Calculated properties

Task: estimate the r²SCAN+rVV10 result for Te$_{3}$Se$_{3}$(0001) surface in R-3.
Answer: surface energy σ 0.20 J/m2

Q: What does DFT-r2SCAN give for Ta$_{4}$Ir$_{4}$Sn$_{3}$Sb (tantalum iridium tin antimonide) in P-43m?
A: The atomic volume is 19.8 A^3/atom.